Simulation summary

Q: What does PET-OMat-S (machine-learned potential) give for HgBe₃S₃Se in P3m1?
A: The elastic stiffness constant C44 is 32.35 GPa, the VRH Poisson's ratio is 0.278, the polycrystalline longitudinal sound velocity is 5.054 km/s, the transverse elastic wave velocity in the polycrystal is 2.804 km/s and the θ_D from the mean sound velocity is 357.5 K.

Q: What does MACE-MPA-0 (machine-learned potential) give for NaLaTi₂O₆ in P4/mmm?
A: The elastic stiffness constant C44 is 86.46 GPa.